Calculated properties

Compound & Space group & Functional & Remark & Result \\
\hline
ScZrGe & P4/nmm, #129 & r2SCAN & - & resistivity at 300 K 46.4 μΩ cm \\
Na$_{2}$MgGeTe$_{4}$ & I$\bar{4}$2m, #121 & HISS & doubtful & hole mass (harmonic mean over directions) 0.636 m_e \\